Computed values

KMnO4 (I41/a) / HSE / theoretical band gap 3.14 eV